Computed values

Compound & Symmetry & System & Theory & Remark & Result \\
\hline
BaAgSi & Immm & - & r2SCAN & - & lattice constant a 4.538 Å; lattice constant b 7.681 Å; lattice constant c 9.673 Å \\
Rb₂Ba₃Cu₂Sb₂S₁₀ & P1̄ & Cl replacing S (Cl_S) (next to 1 Sb), sublattice concentration 1/20 & HSE06 & - & lattice constant a 7.489 Å; lattice constant b 8.857 Å; lattice constant c 9.339 Å; mean distance from the doped site to its nearest neighbour 3.142 Å; change in volume per atom 0.567 % \\
Zn₆S₃Se₂Te & Cm & neutral antisite Te on the S sublattice (Te_S) (site 1 of 3), 36-atom cell, chemical potentials of the pure elements & HSE06 & - & formation energy 0.93 eV \\
KLa₂TaO₆ & R3 & neutral vacant O site (Va_O) (4-fold site), simulation box of 30 atoms & r2SCAN & - & mean outward shift of the defect site's first shell of neighbours 0.016 Å; largest shift of a host atom 0.127 Å \\
WCr₅ & P1̄ & - & SCAN+rVV10 & - & density of states within about 0.4 eV of the Fermi level 0.667 states/eV per atom \\
TiNb2Si2 & P4/mbm & - & r2SCAN & - & computed band gap 0.00 eV \\
AgOF & - & (010)-cut slab, ~10 Å thick, indexed on the ordered crystal's axes, outermost Ag replaced by Au & HSE06 & - & ionization potential 6.71 eV \\
Hf₃Zr₃Ti₂N₈ & Cm & neutral native N interstitial (Nᵢ), 48-atom cell, chemical potentials of the pure elements & WC & doubtful: it includes the strain energy of another functional's geometry & formation energy 2.37 eV \\
Hf₂ZrTiSe₈ & P2 & ultrathin sheet, number of layers: 2 & SOGGA & - & ionization potential 5.33 eV \\
MgZn₅S₄Se₂ & Cm & neutral antisite Se on the Zn sublattice (Se_Zn) (site 5 of 5), 24-atom cell, chemical potentials of the pure elements & PET-OMAD-S (machine-learned potential) & - & formation energy 3.59 eV \\
SrCa₈Bi₆ (0001) & R3̄ & 14.5 Å thick & r2SCAN & - & computed smallest direct gap 1.529 eV \\
Hf₂Zr₂Al₃ & P6/mmm & Ta replacing Zr (Ta_Zr), sublattice concentration 1/12 & r2SCAN+SOC & doubtful: it includes the strain energy of another functional's geometry & substitution energy 0.76 eV \\
PtNiF₂ (112̄0) & R3̄m & 7.0 Å thick & r2SCAN & - & work function 4.52 eV \\
NaMgCuF₆ & P312 & - & HISS & - & largest spin moment on one atom 1.353 μB \\
VCo₅ (010) & Cmmm & 10.5 Å thick & PBEsol & doubtful & mean distance to the nearest neighbour 2.409 Å; distance between the film's outermost nuclei 8.639 Å; shortest distance between two atoms 2.402 Å \\
ordered Ta₀.₇₅Nb₀.₂₅Co₃ & Im3̄m & - & MS1 & - & density of states within about 0.4 eV of the Fermi level 0.619 states/eV per atom \\
BaCuGa3 & I4mm & (100) surface, 8.8 Å film & LDA & - & computed band gap 0.00 eV \\
Ca3Zn8In3 & C2/m & Si substituting for In (8-fold site), 1 in 6 & LDA & doubtful: it includes the strain energy of another functional's geometry & substitution energy 0.37 eV \\
ScNi2AsO6 & R3 & - & r2SCAN & - & largest spin moment on one atom 1.593 μB \\
Ni4Cu & I4/m & (110) surface, 7.8 Å film & HSE06 & - & computed band gap 0.00 eV \\
SnC₃Si₁₂ & Fmm2 & - & r2SCAN & - & formation energy 0.27 eV/atom \\
Hf₆AuAs₂ (101̄0) & P6̄2m & 6.4 Å thick & SOGGA & - & computed band gap 0.00 eV \\
4H-zinc monosulfide & - & Sn replacing S (Sn_S) (site 1 of 2), sublattice concentration 1/16 & r2SCAN & - & substitution energy 4.75 eV \\
ordered CdS₀.₂Te₀.₈ (112̄0) & R3m & 4.5 Å thick & PBEsol & - & ionization potential 5.48 eV \\
Ag₂CuAl₄ (110) & Imm2 & 11.3 Å thick & r2SCAN+D3(BJ) & - & work function 4.36 eV \\
Li₄ZnN₂ (112̄0) & R3̄m & 9.0 Å thick & rSCAN & doubtful: it includes the strain energy of another functional's geometry & surface energy 0.88 J/m2 \\
Sc₂InAlN₄ & P4/mmm & - & MACE-MPA-0+D3(BJ) (machine-learned potential) & - & formation energy -1.27 eV/atom \\
EuMg₂Sb₂ & P3̄m1 & La replacing Eu (La_Eu), sublattice concentration 1/6 & HSE06 & doubtful: it includes the strain energy of another functional's geometry & substitution energy 0.27 eV \\
PdGa3Sn & P21/m & (010) surface, 5.8 Å film & r2SCAN & doubtful & density of states within about 0.2 eV of the Fermi level 0.370 states/eV per atom \\
ScSb₃S₆ & P2₁/m & La replacing Sc (La_Sc), sublattice concentration 1/4 & PET-OMat-S+D3(BJ) (machine-learned potential) & - & substitution energy -0.93 eV \\
Sc3Ru2Ni & P4/mmm & - & PBEsol+SOC & - & density of states within about 0.4 eV of the Fermi level 0.592 states/eV per atom \\
PdSn₅ & Fmmm & Zn replacing Pd (Zn_Pd), sublattice concentration 1/4 & HSE06 & - & density of states within about 0.4 eV of the Fermi level 0.376 states/eV per atom \\